DFT results

Compound; Symmetry; System; Method; Remark; Result; experiment
InGaO3; R-3; (0001) facet, 4.8 Å thick film; PBE0@PBE; -; computed band gap E_g 3.5 eV; bulk InGaO3 (β-Ga2O3 type, C2/m): band gap = 3.3 eV (approximate)
ordered W0.5Mo0.5Te2; P-3m1; neutral vacant Te site (site 3 of 4), 36-atom supercell, referenced to the pure elements; rev-vdW-DF2; -; energy of formation 2.8 eV; -
IrO2; P42/mnm; (100) facet, 4.5 Å thick film; PBEsol; -; "mean nearest-neighbour (NN) spacing 1.945 Å; slab thickness between the outermost nuclei 4.035 Å; separation of the closest pair of atoms 1.943 Å"; -
Li3SbO4; I4/mmm; (100) surface, 6.2 Å film; LDA; doubtful: it includes the strain energy of another functional's geometry; surface energy σ 0.9 J m-2; -
rock-salt PbSe; Fm-3m; (110) surface, 8.8 Å film; PBE; -; ionization potential 4.7 eV; -
Ti2CO; R-3m; (11-20) facet, 9.0 Å thick film; PBEsol; -; computed band gap E_g 0.0 eV; -
NaBH8O7; P-1; neutral vacant H site (site 2 of 8), supercell size: 34 atoms; PBE+D3(BJ); -; "computed widest DOS gap near the Fermi level E_F 3.391 eV; computed energy of the lowest unoccupied state relative to the highest occupied state 0.591 eV"; -
MoSeTe; P-6m2; As substituting for Se, 12.5% As; rev-vdW-DF2; -; "lattice parameter a 3.428 Å; length of lattice vector c 13.27 Å; ⟨d_NN⟩ (dopant site, 3-fold coordination) 2.559 Å; change in average atomic volume -1.292 %"; -
TaNbP2; Cm; (010) surface, 8.3 Å film; LDA; -; E_vac − E_F 4.9 eV; -
zinc blende HgSe; F-43m; -; LDA; doubtful: it includes the strain energy of another functional's geometry; heat of formation -0.2 eV/atom; formation enthalpy = -58.6 kJ/mol, or -0.304 eV/atom (sphalerite)
GaTe; -; neutral Te vacancy in a sheet, 36-atom cell; PBE; -; "distance between the outermost atomic planes 5.350 Å; average nearest-neighbor outward relaxation at the defect site -0.319 Å; maximum host-atom displacement 0.385 Å"; -
ScInGa2O6; P-3m1; (10-10) surface, 8.6 Å film; PBEsol; -; electron affinity (EA) 4.5 eV; -